First-principles data

Within HSE, S on Sb's site in zinc-blende InSb [F-43m] (with the pure elements as reservoirs) (remark: an unsure finite-size correction; not checked against measurements) is found to have a formation energy for EF in the middle of the band gap of -0.47 eV, a defect charge state q (EF at midgap) of 1 e and an E_form at the VBM (q = +1) of -0.65 eV. Within r2SCAN+rVV10//rev-vdW-DF2, Ni(PF3)3 adsorbed on Al/Ni-terminated NiAl(110) (remark: the same calculation in rev-vdW-DF2 missed its lab check) is found to have an E_f (vs. Ni(s), HF(g), PH3(g), H2(g)) of -7.45 eV.